Simulation summary

LAK on r2SCAN geometries run on amorphous InGaZnO4 of low density (5.53 g/cm³), O atom (bonded to 1 In, 1 Ga and 2 Zn; 2.67 Å from the defect) at an O vacancy holding one H (charge +1; as H on metal; the missing O was bonded to 3 In and 1 Zn; nearest metals In at 1.8 Å, In at 2.5 Å, In at 2.8 Å, In at 2.9 Å and Zn at 3.0 Å) (remark: such values missed their lab check; a learned potential made the glass) finished: ¹⁷O QCC (C_Q) = 3.32 MHz
LAK on r2SCAN geometries run on In-Ga-Zn oxide (amorphous, 4:1:1 metal atomic ratio), O atom (bonded to 4 In; 3.11 Å from the defect) at an O vacancy (charge +2; the missing O was bonded to 4 In; nearest metals In at 2.2 Å, In at 2.2 Å, In at 2.7 Å, In at 3.4 Å and In at 3.7 Å) (remark: such values missed their lab check; a learned potential made the glass; includes a lasting rearrangement of the glass) finished: ¹⁷O QCC (C_Q) = -1.71 MHz
LAK on r2SCAN geometries run on amorphous indium gallium oxide with an atomic In:Ga ratio of 3:1, O atom (bonded to 3 In and 1 Ga; 3.64 Å from the defect) at interstitial H (charge -1; as a hydroxyl; nearest metals In at 2.5 Å, In at 2.5 Å, In at 2.8 Å, In at 3.0 Å and In at 3.1 Å) (remark: such values missed their lab check; a learned potential made the glass; it may ionize in a larger cell; metals trap two of the electrons, and in HSE06 such forms are almost never as stable as charge +1; includes a lasting rearrangement of the glass) finished: ¹⁷O QCC (C_Q) = -2.25 MHz
DFT-r2SCAN run on In-Ga-Zn oxide (amorphous, 3:1:2 metal atomic ratio), O atom (bonded to 3 In at 2.05 to 2.20 Å), undefected host, quenched structure no. 3 (remark: such values missed their lab check; a learned potential made the glass) finished: ¹⁷O QCC (C_Q) = 3.08 MHz, quadrupole asymmetry parameter η = 0.35